Simulation summary

We ran r²SCAN-L on Mg2PbSe2S (C2/m) and found that its energy of mixing from Mg2PbS3 and Mg2PbSe3 in the P-3m1 structure is 5.887 meV/atom.